First-principles data

With HSEsol, we obtain for the (001) surface of ScPtIn2 [Cmcm] (11.4 Å film) an E_vac − E_F of 4.06 eV.
Calculations on the Pd2In(001) surface [Pnma] (12.4 Å film) with HSE12s (remark: doubtful) yield an E_vac − E_F of 4.25 eV.
Calculations on a (001)-oriented film of Hf2O (about 8 Å thick) with PBEsol yield an E_vac − E_F of 3.37 eV.
Calculations on the (100) surface of MoCoP [Pnma] (8.6 Å film) with HISS yield an E_vac − E_F of 5.07 eV.
With PBEsol, we obtain for the (010) surface of SrAgAl2Si [Imm2] (4.4 Å film) an E_vac − E_F of 3.57 eV.
With PBEsol, we obtain for the Ti6CoSe2(10-10) surface [P-62m] (17.8 Å film) an E_vac − E_F of 3.73 eV.
Calculations on a (100)-oriented film of Sc2Co2Zn (about 10 Å thick (on the ordered crystal's own axes), with Mn for the outermost Co) with HSE06 (remark: doubtful) yield an E_vac − E_F of 3.99 eV.
With HSE06, we obtain for the Al4HfZr2C6(10-11) surface [R-3m] (8.6 Å film) an E_vac − E_F of 4.15 eV.
With vdW-DF, we obtain for the (0001) surface of Ir2Rh [P-3m1] (6.6 Å film) an E_vac − E_F of 5.01 eV.
Calculations on the (001) surface of Mg2Rh [Cmcm] (13.4 Å film) with vdW-DF3-opt1 yield an E_vac − E_F of 3.64 eV.
With HSE12s, we obtain for a (0001)-oriented film of Sc6Sn2O (about 10 Å thick (on the ordered crystal's own axes), with Al for the outermost Sc) an E_vac − E_F of 4.00 eV.
With r2SCAN, we obtain for the (110) surface of HfZr4C4N [I4/mmm] (9.3 Å film) an E_vac − E_F of 3.48 eV.
With LDA, we obtain for the Ba3Sr2Pd(100) surface [Immm] (8.7 Å film) an E_vac − E_F of 2.62 eV.
Calculations on a 2D form of Hf2TiTe6 [R-3] (2 layers) with rMS-RPBEl (remark: doubtful) yield an E_vac − E_F of 4.70 eV.
Calculations on a (101)-oriented film of Ti3RuZn2 (about 9 Å thick ({310} on the underlying cubic axes)) with HSE12s yield an E_vac − E_F of 3.79 eV.
With MVS, we obtain for the WRu2Si(110) surface [P4/mmm] (4.0 Å film) an E_vac − E_F of 4.72 eV.
Calculations on the Ge3Si2C(11-20) surface [P3m1] (5.6 Å film) with PBEsol yield an E_vac − E_F of 4.69 eV.
With r²SCAN+D3(BJ)-ATM, we obtain for the Ti5GeSb2(101) surface [I4/mcm] (4.6 Å film) an E_vac − E_F of 4.26 eV.
Calculations on the IrGe(100) surface [Pnma] (13.9 Å film) with HSE06 yield an E_vac − E_F of 4.86 eV.
With v2-sregTM, we obtain for a (100) film of RuRh3 (about 8 Å thick, with Os for the outermost Ru) an E_vac − E_F of 5.27 eV.
Calculations on the (100) surface of TiV6Mn2 [C2/m] (8.8 Å film) with PBEsol yield an E_vac − E_F of 4.23 eV.
Calculations on the (111) surface of Hf3Si [Pm-3m] (12.2 Å film) with GAM yield an E_vac − E_F of 3.95 eV.
Calculations on the La2CuSi(11-20) surface [R3m] (6.3 Å film) with r2SCAN yield an E_vac − E_F of 2.96 eV.
Calculations on the TiIr2Ga(100) surface [I4/mmm] (6.1 Å film) with BLYP yield an E_vac − E_F of 4.19 eV.